Ga₃Al₅Co₆ [Pm] / r²SCAN+rVV10 (remark: doubtful: it includes the strain energy of another functional's geometry) / energy of mixing from Co3Ga4 and Co3Al4 in the R-3m structure -10.63 meV/atom